DFT results

the Σ7 (321)[-111] symmetric tilt grain boundary in diamond-cubic Si was studied in DFT-r2SCAN (remark: from thin grains and few k-points, so it can be tenths of an eV off), where its highest filled level measured from the bulk valence band maximum equals -0.03 eV and its lowest unoccupied state energy referenced to the bulk conduction-band minimum equals 0.26 eV.